Calculated properties

When AlBe$_2$CuS$_4$ [I$\bar{4}$] is calculated with DFT-PBE, the calculated minimum vertical gap between the valence and conduction bands is 2.36 eV.
When GaCeCs$_2$I$_6$ [Fm$\bar{3}$m] is calculated with r²SCAN+U, the volumetric mass density is 4.12 g/cm³ and the energy relative to competing phases is 55 meV per atom.
We ran DFT-r2SCAN on Li5Be2Cd3P5 [C2] and found that its bulk modulus K is 65 GPa.
When ZrCo2Zn [Fm-3m] is calculated with DFT-r2SCAN, the E$_{form}$ is -0.23 eV atom⁻¹.